bare (111) face of copper, reaction HfCl4 → HfCl3* + Cl* at a full inhibitor layer of thiophene (bound by thiophene → C4H3S* + ½ H2; 4.7 per nm²), 1.48 nm² periodic slab, gas held at 10 Pa by transition-state theory on optB88-vdW//r2SCAN+rVV10 (remark: not checked against measurements; the inhibitors move aside, over an unknown barrier; with estimated vibrations) -> Arrhenius activation energy referenced to the adsorbed state at 250 °C 1.29 eV, log10 k_fwd (k_fwd in s⁻¹, adsorbed reactant) at 250 °C 0.7, log10 of the reverse rate constant in s⁻¹ at 250 °C 12.6, log10 of forward reaction events per site per second at 250 °C, disregarding the reverse reaction -7.8
Mo(110)-(2×1)-O (0.5 ML, threefold hollow sites), tricarbonyl(trimethylenemethane)ruthenium adsorbed, surface cell area 1.12 nm² by rev-vdW-DF2//r2SCAN+rVV10 (remark: not checked against measurements; a lower, reacted state exists) -> energy of molecular adsorption, with negative values meaning bound -0.69 eV
amorphous HfO2 with 6.7 OH per nm², reaction HfCl4 → HfCl3* + Cl* at a full inhibitor layer of HCOOH (bound by HCOOH + OH* → CHO2* + H2O; 6.7 per nm²), 1.19 nm² cell by r2SCAN+rVV10 (remark: not checked against measurements; from a constrained structure, not a true saddle; one patch of a glass that a learned potential made; other bonds change too) -> ΔETS (vs. separated reactants) 0.51 eV, activation barrier relative to the adsorbed state 1.79 eV, TS energy on the inhibited surface relative to that on the uninhibited surface, each at its best site 2.78 eV
bare (110) face of tungsten, reaction C4H11O3Si* + H2 → Si(nBu)(OH)3 + H* at a full inhibitor layer of butyltrihydroxysilane (bound by Si(nBu)(OH)3 → SiC4H11O3* + ½ H2; 5.4 per nm²), surface cell area 1.48 nm² by optB88-vdW//r2SCAN+rVV10 (remark: r2SCAN+rVV10 missed its lab check on layers' densities and losses) -> reaction energy from the separated reactants to the adsorbed products 1.15 eV, ΔEr for non-interacting reactants going to non-interacting products 2.51 eV, energy of the separated products relative to the separated reactants, with surface annealing 2.06 eV, energy of desorption of the volatile product 1.36 eV
Si₀.₅Ge₀.₅(100)(2×1) at 1 ML H coverage (one H on each dimer atom), reaction Si-H* + Hf(NEtMe)4 → Si-Hf(NEtMe)3* + HNEtMe (Hf(NEtMe)4 = tetrakis(ethylmethylamido)hafnium), 1.22 nm² periodic slab, gas held at 10 Pa by transition-state theory on HSE06-D3(BJ)//r2SCAN+rVV10 (remark: r2SCAN+rVV10 missed its lab check on sticking probabilities; crowded by its periodic images; one random arrangement of the alloy; with estimated vibrations) -> lg(r_net / s⁻¹) per site, competing pathways excluded, T = 150 °C 1.0, lg(r_net / s⁻¹) per site, competing pathways excluded, T = 250 °C 0.2, lg(r_net / s⁻¹) per site, competing pathways excluded, T = 350 °C -0.4, lg(r_net / s⁻¹) per site, competing pathways excluded, T = 450 °C -0.8
bare TiN(100) slab, H2 adsorbed on a full inhibitor layer of HCOOH (bound by HCOOH → CHO2* + ½ H2; 5.6 per nm²), surface cell area 1.78 nm² by optB88-vdW//r2SCAN+rVV10 (remark: r2SCAN+rVV10 missed its lab check on layers' densities and losses) -> energy of molecular adsorption, with negative values meaning bound -0.11 eV
Ru(0001) surface covered by a quarter monolayer of oxygen on hcp sites in a (2×2) pattern, inhibitor layer of butanethiol (bound by BuSH → C4H9S* + ½ H2), surface cell area 1.76 nm² by rev-vdW-DF2//r2SCAN+rVV10 (remark: r2SCAN+rVV10 missed its lab check on layers' densities and losses) -> coverage at saturation, defined by site exhaustion or by further molecules gaining over 1.6 eV less than the first 5.7 molecules per nm²
amorphous WO3 with 4.1 OH per nm² (a model of tungsten's native oxide), carrying the product of Mo(PhEt)2 → Mo(PhEt)* + PhEt, reaction Mo(PhEt)* + H2 → Mo(H2)* + PhEt, 1.46 nm² periodic slab, gas held at 10 Pa by transition-state theory on HSE06-D3(BJ)//r2SCAN+rVV10 (remark: not checked against measurements; a lower path may exist; from a constrained structure, not a true saddle; one patch of a glass that a learned potential made; the precursor's own reaction is doubtful; with estimated vibrations) -> lg(r_net / s⁻¹) per site, competing pathways excluded, T = 150 °C -11.5, lg(r_net / s⁻¹) per site, competing pathways excluded, T = 250 °C -8.5, lg(r_net / s⁻¹) per site, competing pathways excluded, T = 350 °C -6.5, lg(r_net / s⁻¹) per site, competing pathways excluded, T = 450 °C -5.0